Simulation summary

PBEsol on HSE06 geometries gives a C vacancy with 3 N in place of 3 Si beside it (charge +3; 3.7 Å into the 4H-SiC from the interface at the Si face (0001) of 4H-SiC; nearest its centre are C at 1.8 Å, N at 2.3 Å and Si at 2.4 Å) in a stack of SiO2 on the polar faces of 4H-SiC (remark: atoms' shifts narrowly missed their lab check; one small model of the interface; includes a wider rearrangement of the stack; atoms move off their sites) an initial-state C 1s binding-energy shift caused by the defect (one atom 4.3 Å from the defect's centre) of 0.95 eV, an initial-state Si 2p binding-energy shift caused by the defect (one atom 4.8 Å from the defect's centre) of 0.80 eV, an initial-state Si 2p binding-energy shift caused by the defect (one atom 4.9 Å from the defect's centre, the lower in value of 2 sorts there) of 0.85 eV, an initial-state Si 2p binding-energy shift caused by the defect (one atom 4.9 Å from the defect's centre, the higher in value of 2 sorts there) of 1.07 eV, an initial-state Si 2p binding-energy shift caused by the defect (one atom 5.1 Å from the defect's centre) of 0.64 eV and an initial-state C 1s binding-energy shift caused by the defect (one atom 5.1 Å from the defect's centre) of 0.83 eV.